We ran DFT-PBEsol on SrPb$_2$S$_3$ (P$\bar{3}$m1) and found that its θ$_D$ from the mean sound velocity is 251.2 K.
When SnHgLi$_2$Te$_4$ (I$\bar{4}$2m) is calculated with DFT-HSE06, the calculated lowest direct bandgap is 1.243 eV.
We ran DFT-r2SCAN on Bi$_2$Ag$_3$K$_3$ (R$\bar{3}$m) and found that its heat of formation is -0.34 eV/atom.
When LiSe$_5$S$_3$ (P1) is calculated with DFT (LDA), the mean atomic volume is 21.6 Å³/atom.
We ran DFT-r2SCAN on Al$_2$MgGe$_2$ (P$\bar{3}$m1) and found that its mean atomic volume is 19.6 Å³/atom.
When AlNb$_3$CN (P$\bar{3}$m1) is calculated with DFT-r2SCAN, the density of states N(E) averaged over approximately E$_F$ ± 0.4 eV is 0.414 states/eV per atom.
When ZnCu$_2$SiS$_2$Se$_2$ (Fmm2) (P = 6 GPa) is calculated with DFT-HSE06, the unit-cell edge length a is 7.385 Å, the lattice parameter b is 7.538 Å, the unit-cell parameter c is 10.63 Å, the ρ is 4.967 g/cm^3, the average distance from each atom to its closest neighbor is 2.213 Å and the shortest center-to-vertex distance in the Si coordination polyhedron is 2.131 Å.
We ran PET-OMAD-S (machine-learned potential) on Au$_5$AgPtCd (Immm) and found that its mean atomic volume is 16.8 Å³/atom.
When Ag$_2$CsCl$_3$ (Immm) is calculated with WC, the mean atomic volume is 27.2 Å³/atom.
We ran DFT-r2SCAN on ordered Rb$_2$Se$_{0.5}$Te$_{0.5}$ (R$\bar{3}$m) (-1.2% (11$\bar{2}$0) biaxial strain) (remark: without LO-TO splitting) and found that its highest-frequency Γ mode without LO–TO splitting is 108 cm-1.
We ran SCAN+rVV10 on NbTiPb$_2$O$_6$ (P4/mmm) (+2% (001) biaxial strain) and found that its density of states N(E) averaged over approximately E$_F$ ± 0.2 eV is 0.269 states/eV per atom, its strain-induced change in total energy is 11.21 meV per atom and its mean in-plane stress σ$_∥$ (positive = tensile) is 6.904 GPa.
When Cd$_2$BaF$_6$ (Immm) is calculated with DFT-PBEsol, the bulk modulus is 86 GPa.
When B1 YN (+0.5% (001) biaxial strain) is calculated with DFT-HSE06, the ρ is 5.833 g/cm^3, the average distance from each atom to its closest neighbor is 2.434 Å, the shortest center-to-vertex distance in the Y coordination polyhedron is 2.434 Å, the maximum distance from Y to its first-shell neighbors is 2.453 Å and the relative change in the (001) interplanar spacing is -0.267 %. In the lab, unstrained YN (cubic, Fm-3m) shows a density of 5.9 g/cm³ (theoretical density).
We ran DFT-PBEsol on MgSr$_5$ (P$\bar{6}$2m) (remark: doubtful: the average over energy may be far from the value at the Fermi level itself, and can even change the other way) and found that its density of states N(E) averaged over approximately E$_F$ ± 0.2 eV is 1.076 states/eV per atom.
When foordite Nb$_2$SnO$_6$ (-3% (001) biaxial strain) is calculated with DFT-r2SCAN, the maximum distance from Sn to its first-shell neighbors is 2.387 Å and the relative change in the (001) interplanar spacing is 2.511 %.
When Zn$_2$ZrAl (Amm2) is calculated with DFT (LDA), the heat of formation is -0.21 eV/atom.